hexagonal CaCd<sub>5</sub> (P6/mmm); PBEsol+SOC; heat of formation: -0.2 eV per atom
SrMgBr2 (R-3m); MACE-MPA-0 (machine-learned potential) (remark: without LO-TO splitting); highest phonon wavenumber at q = 0 (without LO–TO splitting): 162 cm-1
InGaAl2N4 (P-42m), at 10 GPa; PET-OMat-S (machine-learned potential); isotropic average of the lattice thermal conductivity tensor at 300 K: 102.0 W/m-K; lattice thermal conductivity perpendicular to the c axis at 300 K: 111.2 W/m-K; lattice thermal conductivity parallel to c (300 K): 83.79 W/m-K; mean phonon thermal conductivity κ<sub>ph</sub> at 300 K, excluding phonon-isotope scattering: 105.0 W/m-K
Sc2NbSi2 (P4/mbm); r2SCAN+SOC; DOS within ~0.2 eV of E<sub>F</sub>: 0.717 states/eV per atom
Zr2GaC (P63/mmc); HSE (remark: doubtful: it includes the strain energy of another functional's geometry); heat of formation: -0.9 eV per atom
hexagonal LiBaBi (P-6m2); GGA-PBEsol; average volume per atom: 32 Å3/atom
BaSrMgWO6 (F-43m), at 5 GPa; GGA-PBEsol; average volume per atom: 12 Å3/atom
rhombohedral In<sub>6</sub>Si<sub>5</sub> (R-3c); PET-MAD-S 1.6 (machine-learned potential); arithmetic mean of the Voigt and Reuss shear moduli: 27.75 GPa; E<sub>Hill</sub>: 71.95 GPa; elastic stiffness c11: 92.50 GPa; elastic stiffness c12: 41.69 GPa; elastic stiffness c13: 37.65 GPa; elastic stiffness c33: 111.6 GPa